DFT results

Task: estimate the r2SCAN ΔSCF on r2SCAN+rVV10 geometries result for a C atom (in C8H19HfN2; bonded to 3 H and C; one of 4 alike) of the adsorbed product of the step O-Hf(NEt2)3* → O-Hf(NEt2)(NEtCHMe)* + HNEt2 (earlier: Hf(NEt2)4 binds at O-H and loses NEt2 as HNEt2) on α-cristobalite SiO2(101) with 4.9 single silanols per nm² (coverage 0.61 per nm²) (remark: not checked against measurements; the product may have lower forms).
Answer: core-level C 1s binding-energy shift (relative to C bonded to 3 H and C in gaseous Hf(NEt2)4) -0.13 eV, initial-state part of the C 1s shift (relative to C bonded to 3 H and C in gaseous Hf(NEt2)4) 0.15 eV and final-state (screening) part of the C 1s shift (relative to C bonded to 3 H and C in gaseous Hf(NEt2)4) -0.28 eV